First-principles data

[PET-OMAD-S (machine-learned potential)] Sc₂In₃GaN₆ (C2/m): G_H = 107.8 GPa, polycrystalline Young's modulus (Hill) = 269.6 GPa, VRH Poisson's ratio = 0.251, longitudinal sound velocity v_l (polycrystalline) = 6.805 km/s, v_t (polycrystal) = 3.925 km/s, elastic Debye temperature θ_D = 572.6 K
[SevenNet-0 (machine-learned potential)] Pt₂Fe₂NiSi₂ (Cm): G_H = 43.30 GPa, polycrystalline Young's modulus (Hill) = 120.8 GPa, highest phonon frequency at q = 0 for the cell used in the calculation = 324.5 cm^-1, VRH Poisson's ratio = 0.394, longitudinal sound velocity v_l (polycrystalline) = 4.661 km/s, v_t (polycrystal) = 1.948 km/s
[r²SCAN] Hf3SnO8 (P-43m): G_H = 47.87 GPa, polycrystalline Young's modulus (Hill) = 134.9 GPa, C44 = 33.20 GPa, VRH Poisson's ratio = 0.408, longitudinal sound velocity v_l (polycrystalline) = 5.592 km/s, elastic Debye temperature θ_D = 334.3 K
[GGA-PBEsol] Fr₃KBr₄ (Cmmm): G_H = 5.67 GPa, polycrystalline Young's modulus (Hill) = 14.82 GPa, VRH Poisson's ratio = 0.306, longitudinal sound velocity v_l (polycrystalline) = 2.090 km/s, v_t (polycrystal) = 1.105 km/s, elastic Debye temperature θ_D = 102.7 K
[PET-MAD-S 1.6 (machine-learned potential)] Sc₆As₅Se (C2/m): G_H = 59.43 GPa, polycrystalline Young's modulus (Hill) = 144.6 GPa, VRH Poisson's ratio = 0.217, longitudinal sound velocity v_l (polycrystalline) = 5.809 km/s, v_t (polycrystal) = 3.493 km/s, elastic Debye temperature θ_D = 419.9 K
[PET-MAD-S 1.6 (machine-learned potential)] YAgSi (Pnma): G_H = 51.91 GPa, polycrystalline Young's modulus (Hill) = 130.9 GPa, VRH Poisson's ratio = 0.261, longitudinal sound velocity v_l (polycrystalline) = 5.081 km/s, v_t (polycrystal) = 2.889 km/s, elastic Debye temperature θ_D = 352.2 K
[GGA-PBEsol] Pb₂CdTe₃ (Immm): G_H = 21.25 GPa, polycrystalline Young's modulus (Hill) = 55.42 GPa, VRH Poisson's ratio = 0.304, longitudinal sound velocity v_l (polycrystalline) = 3.059 km/s, v_t (polycrystal) = 1.624 km/s, elastic Debye temperature θ_D = 171.6 K
[MACE-MPA-0 (machine-learned potential)] DyY₃Ni₂Ge₆ (P6/mmm): G_H = 50.63 GPa, polycrystalline Young's modulus (Hill) = 128.5 GPa, C11 = 181.6 GPa, C12 = 83.10 GPa, C13 = 51.33 GPa, C33 = 124.3 GPa
[SevenNet-l3i5 (machine-learned potential)] V₃Rh₅ (Amm2): G_H = 39.33 GPa, polycrystalline Young's modulus (Hill) = 111.5 GPa, VRH Poisson's ratio = 0.417, longitudinal sound velocity v_l (polycrystalline) = 5.262 km/s, v_t (polycrystal) = 1.985 km/s, elastic Debye temperature θ_D = 279.0 K
[PET-OMat-S (machine-learned potential)] ZnIn₂SeS₃ (Cm): G_H = 19.89 GPa, polycrystalline Young's modulus (Hill) = 50.87 GPa, highest phonon frequency at q = 0 for the cell used in the calculation = 302.6 cm^-1, enthalpy of mixing ΔH_mix from the P4̄2m end members ZnIn₂Se₄ and ZnIn₂S₄ = 1.838 meV atom⁻¹, VRH Poisson's ratio = 0.279, longitudinal sound velocity v_l (polycrystalline) = 3.861 km/s
[PET-MAD-S 1.6 (machine-learned potential)] MgGaAlSe2TeS (P1): G_H = 20.67 GPa, polycrystalline Young's modulus (Hill) = 52.22 GPa, highest phonon frequency at q = 0 for the cell used in the calculation = 406.4 cm^-1, enthalpy of mixing ΔH_mix from the C2 end members MgGaAlSe₂Te₂ and MgGaAlSe₂S₂ = 9.841 meV atom⁻¹, VRH Poisson's ratio = 0.263, longitudinal sound velocity v_l (polycrystalline) = 4.040 km/s
[PET-OMAD-S (machine-learned potential)] Zr4SeS (C2/m): G_H = 49.15 GPa, polycrystalline Young's modulus (Hill) = 127.8 GPa, highest phonon frequency at q = 0 for the cell used in the calculation = 292.4 cm^-1, enthalpy of mixing ΔH_mix from the P63/mmc end members Zr₂S and Zr₂Se = 12.56 meV atom⁻¹, VRH Poisson's ratio = 0.300, longitudinal sound velocity v_l (polycrystalline) = 5.164 km/s
[AM05] CsRbMgFeH₆ (P3m1): G_H = 13.30 GPa, polycrystalline Young's modulus (Hill) = 33.22 GPa, highest phonon frequency at q = 0 for the cell used in the calculation = 1627 cm^-1, VRH Poisson's ratio = 0.249, longitudinal sound velocity v_l (polycrystalline) = 3.530 km/s, v_t (polycrystal) = 2.041 km/s
[PET-OMat-S (machine-learned potential)] Rh₃Ru₄Ti (Pmm2): G_H = 122.9 GPa, polycrystalline Young's modulus (Hill) = 316.4 GPa, highest phonon frequency at q = 0 for the cell used in the calculation = 239.4 cm^-1, VRH Poisson's ratio = 0.287, longitudinal sound velocity v_l (polycrystalline) = 6.057 km/s, v_t (polycrystal) = 3.308 km/s
[MACE-MPA-0 (machine-learned potential)] InGa₂Al₂P₅ (Cm): G_H = 40.60 GPa, polycrystalline Young's modulus (Hill) = 105.0 GPa, VRH Poisson's ratio = 0.294, empirical Vickers hardness estimate = 6.130 GPa, longitudinal sound velocity v_l (polycrystalline) = 6.292 km/s, v_t (polycrystal) = 3.401 km/s
[GGA-PBEsol] Ta₂Nb₂AsP₇ (P1): G_H = 112.7 GPa, polycrystalline Young's modulus (Hill) = 276.0 GPa, highest phonon frequency at q = 0 for the cell used in the calculation = 427.6 cm^-1, enthalpy of mixing ΔH_mix from the Cm end members TaNbAs₄ and TaNbP₄ = 8.022 meV atom⁻¹, VRH Poisson's ratio = 0.225, longitudinal sound velocity v_l (polycrystalline) = 6.582 km/s
[r²SCAN] Cs4STe (R-3m): G_H = 4.21 GPa, polycrystalline Young's modulus (Hill) = 11.37 GPa, C11 = 17.07 GPa, C12 = 9.97 GPa, C13 = 10.45 GPa, C33 = 19.28 GPa
[SevenNet-0 (machine-learned potential)] Cs₄Rb₄Te₃Se (I4mm): G_H = 4.39 GPa, polycrystalline Young's modulus (Hill) = 11.58 GPa, highest phonon frequency at q = 0 for the cell used in the calculation = 72.62 cm^-1, enthalpy of mixing ΔH_mix from the P4/nmm end members CsRbTe and CsRbSe = 5.278 meV atom⁻¹, VRH Poisson's ratio = 0.318, longitudinal sound velocity v_l (polycrystalline) = 2.200 km/s
[PET-OMat-S (machine-learned potential)] HfFe₄Ni (F4̄3m): G_H = 76.12 GPa, polycrystalline Young's modulus (Hill) = 195.0 GPa, C11 = 238.4 GPa, C12 = 103.3 GPa, C44 = 82.41 GPa, highest phonon frequency at q = 0 for the cell used in the calculation = 361.9 cm^-1
[MACE-MPA-0 (machine-learned potential)] cobalt phosphoselenide (CoPSe) (Pca2₁): G_H = 99.91 GPa, polycrystalline Young's modulus (Hill) = 244.7 GPa, VRH Poisson's ratio = 0.225, longitudinal sound velocity v_l (polycrystalline) = 6.673 km/s, v_t (polycrystal) = 3.977 km/s, elastic Debye temperature θ_D = 533.9 K
[LDA] Ag₂AlGaS₄ (I4̄): G_H = 22.62 GPa, polycrystalline Young's modulus (Hill) = 62.00 GPa, highest phonon frequency at q = 0 for the cell used in the calculation = 434.5 cm^-1, VRH Poisson's ratio = 0.370, longitudinal sound velocity v_l (polycrystalline) = 4.937 km/s, v_t (polycrystal) = 2.241 km/s
[r²SCAN] Ag₃PSe₄ (Pmn2₁): G_H = 12.66 GPa, polycrystalline Young's modulus (Hill) = 34.54 GPa, VRH Poisson's ratio = 0.365, longitudinal sound velocity v_l (polycrystalline) = 3.223 km/s, v_t (polycrystal) = 1.488 km/s, elastic Debye temperature θ_D = 172.2 K
[GGA-PBEsol] In₂Ga₅Sb₇ (Cm): G_H = 26.57 GPa, polycrystalline Young's modulus (Hill) = 67.38 GPa, VRH Poisson's ratio = 0.268, empirical Vickers hardness estimate = 4.011 GPa
[GGA-PBEsol] ordered In₀.₈Ga₀.₂Te (Immm): G_H = 18.67 GPa, polycrystalline Young's modulus (Hill) = 49.70 GPa, VRH Poisson's ratio = 0.331, longitudinal sound velocity v_l (polycrystalline) = 3.288 km/s, v_t (polycrystal) = 1.651 km/s, elastic Debye temperature θ_D = 180.9 K